{"formula": "wz-ZnS with a cation-site Mg concentration of 16.7%", "case": "zero stress, one Zn₄₀Mg₈S₄₈ SQS supercell, coherent switching path through the planar layered-hexagonal structure", "xc": "DFT (LDA)", "remark": "the same calculation in r2SCAN+rVV10 missed its lab check; real films switch at far lower fields", "intrinsic coercive field from the path's steepest slope (forward) [MV/cm]": 37.5, "intrinsic coercive field from the path's steepest slope (backward) [MV/cm]": 37.4}
{"formula": "the reaction SiCl3N(C(CH3)(NCH3))(CH3)* → Me-amd* + SiCl3* on Ni/Si-terminated NiSi(010) (axes b < a < c)", "case": "Me-amd: N,N'-dimethylacetamidinate", "xc": "RPBE//rev-vdW-DF2", "remark": "a lower, chelated state may have been missed; may include a sideways shift of the top layer, which this method favours; the saddle is mainly another motion than the bond's breaking", "activation barrier from the adsorbed reactant [eV]": 1.41}